Calculated properties

Crystal  Symmetry  Case  Theory  Result
ordered TiSi₀.₅Ge₀.₅  Pmmm  Ga substitutional on Si (GaSi), 25% Ga substitution  DFT (PBEsol)  N(E) within ~0.4 eV of EF 0.616 states/eV per atom
Cd3ZnS3Se  R3m  neutral Cu interstitial, 32-atom cell  DFT (r2SCAN)  calculated widest DOS gap near the Fermi level EF 1.172 eV; calculated electronic gap between occupied and empty levels 0.000 eV
Al₆N₃AsP₂  P31m  -  PET-OMAD-S (machine-learned potential)  K0 112 GPa
aluminum tantalum oxide (AlTaO₄)  C2/m  -  DFT (r2SCAN)  shortest interatomic distance 1.811 Å
Si₃H  P-3m1  nanosheet, 1L  LAK  ionization potential (IP) 4.91 eV
ZrSnC2  P3m1  neutral Zr vacancy (site 3 of 4), 48-atom cell, from the pure elements  SevenNet-l3i5+D3(BJ) (machine-learned potential)  formation enthalpy 7.61 eV
zirconium molybdenum sulfide (ZrMoS₄)  P-6m2  Bi substitutional on Mo (BiMo), 1-in-4 replacement  DFT (PBEsol)  N(E) within ~0.4 eV of EF 0.397 states/eV per atom
yttrium bismuth antimonide (Y₄Bi₃Sb)  Pm-3m  neutral Bi on the Sb site (BiSb), 32-atom simulation cell, with respect to the elemental phases  DFT (r2SCAN)  formation enthalpy 0.51 eV